First-principles data

| Formula | Space group | Functional | Result |
|---|---|---|---|
| tetragonal K$_{2}$AgPdCl$_{5}$ | P4/mmm | DFT-HSE06 | heat of formation -1.29 eV atom⁻¹ |
| tetragonal Ba$_{2}$SbF$_{2}$ | I4/mmm | r²SCAN+rVV10 | average volume per atom 26.9 A^3/atom |
| orthorhombic Cs$_{2}$CuAs | Cmcm | DFT-r2SCAN | theoretical energy band gap 1.20 eV |
| tetragonal Th$_{2}$Pt$_{2}$Te | I4/mmm | DFT-PBE | heat of formation -1.04 eV atom⁻¹ |
| hexagonal BaTaNbO$_{6}$ | P-6 | DFT-PBEsol | average volume per atom 15.4 A^3/atom |
| monoclinic tritin octafluoride (Sn$_{3}$F$_{8}$) | P2$_{1}$/c | r²SCAN+rVV10 with independent particles and HSE06's gap | independent-particle electronic dielectric constant 2.97; constringence 27.0; spread in the absorption edge across light polarizations 0.15 eV; absorption coefficient at 589 nm 0.00 per μm |
| orthorhombic VNi$_{2}$Ir | Pmmn | DFT-r2SCAN | ρ 12.55 g/cm³; formation energy ΔE$_{cp}$ relative to the most competing phases 4 meV/atom; E$_{coh}$ 5.60 eV atom⁻¹; DOS at the Fermi level 0.68 per eV per atom |
| orthorhombic Ag$_{2}$ZnTeI$_{2}$ | Imm2 | r²SCAN+rVV10 | average volume per atom 32.0 A^3/atom |